DFT results

ωB97X-D3(BJ) gives the gas-phase protonolysis TS for MoCl4F + HF → MoCl3F2 + HCl (doublet path) a r_Mo–Cl (breaking bond) of 2.60 Å, a Mayer bond order for the Mo-Cl bond being cleaved of 0.57, a r_H–F (breaking bond) of 1.28 Å, a Mayer bond order for the H-F bond being cleaved of 0.31, a length of the developing molybdenum–fluorine bond of 2.06 Å and a Mayer bond order of the forming Mo-F bond of 0.50.